{"compound": "BN", "space_group": "F-43m, cubic", "system": "H substitutional on N, charge q = 0, with off-site relaxation of H", "method": "DFT (r2SCAN)", "off-center displacement of H [angstrom]": 0.68}